Simulation summary

crystal  case  method  remark  result
non-crystalline SiO<sub>2</sub> with 4.1 surface OH groups per square nanometer  reaction [C6H5O3P]H* + HfCl4 → [C6H5O3P]HfCl3* + HCl at a full inhibitor layer of phenylphosphonic acid (bound by PhPO3H2 + OH* → PC6H6O3* + H2O; 3.4 per nm²), less one molecule per cell,, A = 1.45 nm² per cell  optB88-vdW//r²SCAN+rVV10  not checked against measurements; one patch of a glass that a learned potential made; the slab has a lower form  reaction energy (from the separated reactants to the separated products) -1.17 eV
clean Ru(0001) surface  reaction Cu(hfac)2 → Cu(hfac)* + hfac* (Cu(hfac)2 = bis(hexafluoroacetylacetonato)copper) at a full inhibitor layer of aniline (bound by aniline → C6H6N* + ½ H2; 1.9 per nm²), A = 1.57 nm² per cell  rev-vdW-DF2//r²SCAN+rVV10  not checked against measurements  reaction energy (from the separated reactants to the adsorbed products) -2.78 eV
clean W(110) surface  reaction HfI4 → HfI3* + I* at a full inhibitor layer of aniline (bound by aniline → C6H6N* + ½ H2; 2.7 per nm²), A = 1.48 nm² per cell  rev-vdW-DF2//r²SCAN+rVV10  not checked against measurements  reaction energy (from the separated reactants to the adsorbed products) -1.31 eV
bare TiN(100) surface  reaction MoO2Cl2 → MoO2Cl* + Cl* at a full inhibitor layer of benzaldehyde (bound by benzaldehyde → benzaldehyde*; 2.2 per nm²), A = 1.78 nm² per cell  optB88-vdW//r²SCAN+rVV10  not checked against measurements; its electronic state is in doubt; other bonds change too; the inhibitors move aside, over an unknown barrier  reaction energy (from the separated reactants to the adsorbed products) -3.47 eV
clean Cu(111) surface  reaction C8H18O3P* + H2O → OctPO3H2 + OH* at a full inhibitor layer of octylphosphonic acid (bound by OctPO3H2 → PC8H18O3* + ½ H2; 5.4 per nm²), A = 1.48 nm² per cell  RPBE//r²SCAN+rVV10  r2SCAN+rVV10 missed its lab check on layers' densities and losses; other bonds change too  reaction energy (from the separated reactants to the adsorbed products) 1.21 eV; reaction energy (from the separated reactants to the separated products) -2.79 eV; desorption energy of the gaseous product -4.00 eV
Si(100)-(2×1), with one H on each dimer atom, carrying the product of MoOF4 → MoOF4* (with new covalent bonds, with further changes of bonds)  reaction MoF4(μ-O)* + H2 → MoHF3(μ-O)* + HF, A = 1.18 nm² per cell  HSE06-D3(BJ)//r²SCAN+rVV10  not checked against measurements; other bonds change too; the precursor's own reaction is doubtful  reaction energy (from the separated reactants to the adsorbed products) 0.21 eV; reaction energy (from the separated reactants to the separated products) 0.44 eV; desorption energy of the gaseous product 0.23 eV
Mo(110) with a (2×1) overlayer of 0.5 ML O in threefold hollow sites  reaction [C6H6N]* + HfCl4 → Cl* + [C6H6N]HfCl3* at a full inhibitor layer of aniline (bound by aniline → C6H6N* + ½ H2; 3.9 per nm²), less one molecule per cell,, A = 1.82 nm² per cell  r²SCAN+rVV10  not checked against measurements  reaction energy (from the separated reactants to the adsorbed products) -0.70 eV; reaction energy (from the separated reactants to the separated products) 1.77 eV
amorphous HfO2 with 6.7 OH per nm²  reaction C2F3O2* + H2O → CF3COOH + OH* at a full inhibitor layer of CF3COOH (bound by CF3COOH + OH* → C2O2F3* + H2O; 4.2 per nm²), 1.19 nm² cell  HSE06-D3(BJ)//r²SCAN+rVV10  r2SCAN+rVV10 missed its lab check on layers' densities and losses; one patch of a glass that a learned potential made  reaction energy (from the separated reactants to the adsorbed products) 0.40 eV; reaction energy (from the separated reactants to the separated products) 1.04 eV
amorphous MoO3 with 4.1 OH per nm² (a model of molybdenum's native oxide), carrying the product of O-H* + MoO2(acac)2 → O-MoO2(acac)* + Hacac  reaction MoO2(acac)* + H2 → MoHO2* + Hacac, A = 1.46 nm² per cell  optB88-vdW//r²SCAN+rVV10  not checked against measurements; one patch of a glass that a learned potential made; the precursor's own reaction is doubtful  reaction energy (from the separated reactants to the separated products) 2.25 eV
amorphous WO<sub>3</sub> with 4.1 × 10¹⁴ OH/cm² (model of W native oxide)  reaction O-H* + HfCl4 → O-HfCl3* + HCl at a full inhibitor layer of trimethoxy(propyl)silane (bound by Si(nPr)(OMe)3 + H* → SiC5H13O2* + CH4O; 2.0 per nm²), less one molecule per cell,, A = 1.46 nm² per cell  ωB97M-V//r²SCAN+rVV10  not checked against measurements; one patch of a glass that a learned potential made; other bonds change too  reaction energy (from the separated reactants to the adsorbed products) -0.76 eV; reaction energy (from the separated reactants to the separated products) -0.49 eV
a-Si<sub>3</sub>N<sub>4</sub> with 4.3 F/nm² and 4.3 NH/nm²  reaction Ru(dmbd)(CO)3 → RuC9H10O3* (in which the surface's Si-N bond parts; Ru(dmbd)(CO)3 = tricarbonyl(2,3-dimethylbutadiene)ruthenium), A = 1.16 nm² per cell  rev-vdW-DF2//r²SCAN+rVV10  not checked against measurements; its edge-sharing tetrahedra may be unusually reactive; one patch of a glass that a learned potential made; the slab has a lower form  reaction energy (from the separated reactants to the adsorbed products) -0.28 eV
model Ru native oxide: disordered RuO<sub>2</sub> overlayer on Ru(0001), 3.8 OH per nm²  reaction O-H* + Zr(NMe2)4 → O-Zr(NMe2)3* + HNMe2 (Zr(NMe2)4 = tetrakis(dimethylamido)zirconium), A = 1.57 nm² per cell  optB88-vdW//r²SCAN+rVV10  not checked against measurements; its electronic state is in doubt; one patch of a glass that a learned potential made  reaction energy (from the separated reactants to the adsorbed products) -3.74 eV; reaction energy (from the separated reactants to the separated products) -2.35 eV; reaction energy (from the separated reactants to the separated products, with the surface annealed) -2.43 eV; desorption energy of the gaseous product 1.38 eV